Crystal & Space group & System & Method & Remark & ¹⁸¹Ta anisotropic hyperfine parameter b (A∥ = a + 2b) [MHz] \\
\hline
ordered Hf0.5Zr0.5O2 & Pc & silicon-tantalum pair (SiHf–TaHf), polar orthorhombic phase, Hf and Zr in alternate (001) planes, charge 0, spin 1/2, about C1 symmetry, nucleus: Ta with 7 O at 1.95 to 2.39 Å, part of the defect and with the most spin & r2SCAN on HSE06 geometries & transition-metal guests' couplings missed their lab check; this charge is never the stable one; the orbital term is left out, and may be large; the isotropic part lacks core polarization; in a test radical the isotropic part was over 25% off the all-electron value & -59.0 \\
HfO2 & Pca21 & N on O's site next to Ta on Hf's site, charge +1, spin 1/2, on the O site with 3 Hf at a mean 2.10 Å, about C1 symmetry, nucleus: Ta with 1 N at 2.00 Å and 6 O at 2.02 to 2.15 Å, part of the defect, 2.0 Å from the atom with the most spin & DD-PBE0 on HSE06 geometries & transition-metal guests' couplings missed their lab check; the electron may be partly the host's own; the isotropic part lacks core polarization & 2.33 \\